a free-standing (010) film of 6 cation layers cut from polar orthorhombic (Pca21) HfO2, polar axis c, 2×1 cell, bare, doped with 1 La for Hf and 1 interstitial H per 53 Å² cell, dopants in the second cation layer at the face with the higher vacuum level before doping; one-shot HSE06 on r2SCAN+rVV10 orbitals and geometries (remark: the same calculation in r2SCAN+rVV10 missed its lab check); segregation energy from the film's middle (negative if favorable): -0.728 eV per La